Calculated properties

O vacancy with added F near the interface of nitrided SiO2 on the polar faces of 4H-SiC, 0.9 Å from interface 1 on the nitrided amorphous SiO2 side, Si face (0001) of 4H-SiC | r2SCAN (remark: one site in one model; the same calculation in HSE06 missed its lab check) | thermodynamic transition level ε(+1/0) relative to the 4H-SiC valence band maximum 1.81 eV | thermodynamic transition level ε(0/-1) relative to the 4H-SiC valence band maximum 2.40 eV